Computed values

## monoclinic ZrO2, Cl–Ca complex (ClO–CaZr), charge 0, spin 1/2, on the O site with 3 Zr at a mean 2.09 Å, about C1 symmetry, nucleus: Zr with 7 O at 2.05 to 2.25 Å, 4.5 Å from the atom with the most spin
PBEsol on HSE06 geometries results
remark: this charge is never the stable one
⁹¹Zr quadrupole coupling constant C_Q: -23.8 MHz
Voronoi atomic spin population ρ: 0.004 electrons

## HfZrO4 (Pc), Al on Hf's site next to interstitial H, polar orthorhombic phase, Hf and Zr in alternate (001) planes, charge -1, spin 1/2, about C1 symmetry, nucleus: Zr with 7 O at 2.06 to 2.48 Å, with the most spin
r2SCAN on HSE06 geometries results
remark: not checked against measurements; this charge is never the stable one
⁹¹Zr quadrupole coupling constant C_Q: 43.6 MHz